Computed values

the elementary step SiBr3N(CH3)2* + * → N(CH3)2* + SiBr3* on tetragonal WSi2(112) with Si termination was studied in rev-vdW-DF2 (remark: the saddle is mainly another motion than the bond's breaking; further bonds break past the saddle), where its N–Si distance in the transition state, breaking bond equals 1.98 angstrom, its ν‡ (magnitude of the imaginary frequency, fixed slab) equals 91 cm-1, its net adsorbate charge at the transition state from Bader analysis equals -0.62 e and its E_ZPE(TS) − E_ZPE(IS) equals -0.04 eV.
the elementary step SiH2N(CH3)2* → N(CH3)2* + SiH2* over silicon-terminated ZrSi2(021) indexed with c < a < b was studied in rev-vdW-DF2, where its N–Si distance in the transition state, breaking bond equals 2.77 angstrom, its ν‡ (magnitude of the imaginary frequency, fixed slab) equals 86 cm-1, its net adsorbate charge at the transition state from Bader analysis equals -0.95 e and its E_ZPE(TS) − E_ZPE(IS) equals -0.03 eV.
Within rev-vdW-DF2, the fragmentation of adsorbed SiF2N(CH3)2 into N(CH3)2 and SiF2 adspecies on Si-terminated CoSi2(111) is found to have a N–Si distance in the transition state, breaking bond of 2.92 angstrom, a ν‡ (magnitude of the imaginary frequency, fixed slab) of 86 cm-1, a net adsorbate charge at the transition state from Bader analysis of -0.56 e and an E_ZPE(TS) − E_ZPE(IS) of -0.06 eV.
Within rev-vdW-DF2, the reaction Si(CH3)3(N(C(CH3)(NCH(CH3)2))(CH(CH3)2))* → iPr-amd* + Si(CH3)3* on Co(0001) (iPr-amd: N,N'-diisopropylacetamidinate) is found to have a N–Si distance in the transition state, breaking bond of 2.51 angstrom, a ν‡ (magnitude of the imaginary frequency, fixed slab) of 161 cm-1, a net adsorbate charge at the transition state from Bader analysis of -0.55 e and an E_ZPE(TS) − E_ZPE(IS) of -0.08 eV.